| compound | system | method | remark | EB(Zn 2p) − ⟨EB(Zn 2p, defect-free film)⟩ [eV] |
|---|---|---|---|---|
| am-InGaZnO4 | Zn atom (neighbours O at 1.94, 1.96 and 2.08 Å; H at 1.58 Å; nearest metal Zn at 3.02 Å; 1.58 Å from the defect) at interstitial H (charge -1; as H on metal; nearest metals Zn at 1.6 Å, Zn at 1.7 Å, Zn at 3.0 Å, Ga at 3.1 Å and Zn at 3.2 Å) | r²SCAN ΔSCF | not checked against measurements; a learned potential made the glass; usually not the lowest form at this charge; without the cell's charged background, about 0.2 eV higher per unit of positive charge | -0.23 |